perovskite CaTiO3 with 2 K for Ca and 2 Nb for Ti in 8 formula units, one quasi-random cell, stress-free / LDA (remark: not checked against measurements; the perovskite cell's tilts and polarity may come from its cation order) / formation energy relative to 0.75 perovskite CaTiO3 + 0.25 perovskite KNbO3 117.5 meV per formula unit